We ran DFT (r2SCAN) on intermetallic TaCoIrAl$_{5}$ (P2) (Pmm2 ordering) and found that its mean density of states in a window of roughly ±0.4 eV centred on E$_{F}$ is 0.449 states/eV per atom. We ran DFT (r2SCAN) on Ti3VMo4Pd4 (I4mm) and found that its mean density of states in a window of roughly ±0.4 eV centred on E$_{F}$ is 0.628 states/eV per atom. When the aluminum zirconium carbide Al$_{4}$Zr$_{2}$C$_{5}$ (R$\bar{3}$m) (-0.75% (10$\bar{1}$0) biaxial strain) is calculated with DFT (PBEsol), the mean density of states in a window of roughly ±0.4 eV centred on E$_{F}$ is 0.175 states/eV per atom, the energy difference ΔE with respect to the unstrained lattice is 1.757 meV per atom and the average in-plane stress (tensile positive) is -3.123 GPa. We ran DFT (r2SCAN) on intermetallic W$_{2}$Rh$_{4}$CuNi (P4/nmm) and found that its mean density of states in a window of roughly ±0.4 eV centred on E$_{F}$ is 0.663 states/eV per atom. When intermetallic Mn$_{3}$Ni (P$\bar{4}$m2) is calculated with DFT (PBEsol), the mean density of states in a window of roughly ±0.4 eV centred on E$_{F}$ is 1.193 states/eV per atom and the highest spin magnetic moment among all atomic sites is 1.160 μB. We ran TM on MgCd$_{2}$Y$_{3}$Au$_{2}$Ag (Ama2) and found that its mean density of states in a window of roughly ±0.4 eV centred on E$_{F}$ is 0.679 states/eV per atom. When AsO$_{2}$ (arsenic dioxide) (Pmna) is calculated with DFT (LDA), the mean density of states in a window of roughly ±0.4 eV centred on E$_{F}$ is 0.029 states/eV per atom. We ran r2SCAN+SOC on the lutetium nickel germanide LuNi$_{2}$Ge$_{2}$ (I4/mmm) and found that its mean density of states in a window of roughly ±0.4 eV centred on E$_{F}$ is 0.634 states/eV per atom. We ran MS2 on intermetallic Zr$_{4}$Co$_{5}$Ag$_{3}$Sn$_{4}$ (P$\bar{4}$3m) and found that its mean density of states in a window of roughly ±0.4 eV centred on E$_{F}$ is 0.480 states/eV per atom, its spin polarisation in the vicinity of the Fermi level is -31.51 % and its highest spin magnetic moment among all atomic sites is 1.549 μB. We ran N12 on the tungsten aluminum oxide WAlO$_{4}$ (P$\bar{4}$2$_{1}$m) and found that its mean density of states in a window of roughly ±0.4 eV centred on E$_{F}$ is 0.600 states/eV per atom. We ran vdW-DF-C09 on ZrNb3Se8 (R-3m) (-1.2% biaxial strain in the (0001) plane) and found that its mean density of states in a window of roughly ±0.4 eV centred on E$_{F}$ is 0.526 states/eV per atom. When the yttrium selenide Y$_{8}$Se$_{3}$ (R$\bar{3}$m) is calculated with DFT (PBEsol), the mean density of states in a window of roughly ±0.4 eV centred on E$_{F}$ is 1.063 states/eV per atom.